First-principles data

Calculations on gaseous IrI(CO)2 (name: dicarbonyliodoiridium) with binary-encounter-Bethe (BEB) theory on G0W0 levels//ωB97X-D3(BJ) (remark: not checked against measurements) yield a total electron-impact ionization cross section at 10 eV of 0.215 Å², a total electron-impact ionization cross section at 12 eV of 1.55 Å², a total electron-impact ionization cross section at 15 eV of 3.89 Å², a total electron-impact ionization cross section at 20 eV of 7.38 Å², a total electron-impact ionization cross section at 30 eV of 12.5 Å² and a total electron-impact ionization cross section at 50 eV of 16.4 Å².